Computed values

formula & space group & functional & result \\
\hline
YSc$_2$In$_3$Se$_6$ & C2/m, no. 12 & r²SCAN+rVV10 & V$_{zz}$(Y) 1.06 ×10²¹ V/m²; EFG asymmetry parameter η at the Y site 0.91; V$_{zz}$(Sc) 0.27 ×10²¹ V/m²; EFG asymmetry parameter η at the Sc site 0.69; magnitude of the Sc quadrupole coupling constant 1.44 MHz; highest nuclear quadrupole resonance frequency of scandium 0.294 MHz \\
BaNi(SO4)2 & C2/m & r²SCAN+U & V$_{zz}$(Ba) -15.2 ×10²¹ V/m²; EFG asymmetry parameter η at the Ba site 0.40; magnitude of the Ba quadrupole coupling constant 86.7 MHz; highest nuclear quadrupole resonance frequency of barium 44.5 MHz; V$_{zz}$(Ni) -1.44 ×10²¹ V/m²; EFG asymmetry parameter η at the Ni site 0.22 \\
SrAg$_4$P$_2$ & R$\bar{3}$m, no. 166 & DFT-r2SCAN & V$_{zz}$(Sr) -0.89 ×10²¹ V/m²; EFG asymmetry parameter η at the Sr site 0.00; magnitude of the Sr quadrupole coupling constant 6.58 MHz; highest nuclear quadrupole resonance frequency of strontium 1.10 MHz; V$_{zz}$(P) 0.53 ×10²¹ V/m²; EFG asymmetry parameter η at the P site 0.00 \\
Cu$_3$(PO$_4$)F$_3$ & R3, no. 146 & r²SCAN+U & V$_{zz}$(Cu) -14.6 ×10²¹ V/m²; EFG asymmetry parameter η at the Cu site 0.29; magnitude of the Cu quadrupole coupling constant 77.8 MHz; highest nuclear quadrupole resonance frequency of copper 39.4 MHz; V$_{zz}$(P) 2.63 ×10²¹ V/m²; EFG asymmetry parameter η at the P site 0.00 \\